{"formula": "YNiSi", "sg": "Pnma", "xc": "DFT (r2SCAN)", "resistivity temperature coefficient α at room temperature [% per K]": 0.37, "volume resistivity at 77 K [μΩ·cm]": 6.5, "resistivity of a 8 nm nanowire along the most favorable of the three axes at room temperature [μΩ·cm]": 38, "current-weighted carrier mean free path ℓ (300 K) [nm]": 4.3, "Drude lifetime τD at room temperature [fs]": 9.1, "κel at room temperature from the Wiedemann–Franz relation [W/(m K)]": 17}
{"formula": "L10 PtZn", "sg": "P4/mmm", "xc": "PBEsol + spin-orbit coupling", "resistivity temperature coefficient α at room temperature [% per K]": 0.35, "volume resistivity at 77 K [μΩ·cm]": 0.68, "resistivity of a 8 nm nanowire along the most favorable of the three axes at room temperature [μΩ·cm]": 13, "current-weighted carrier mean free path ℓ (300 K) [nm]": 33, "Drude lifetime τD at room temperature [fs]": 27, "κel at room temperature from the Wiedemann–Franz relation [W/(m K)]": 210}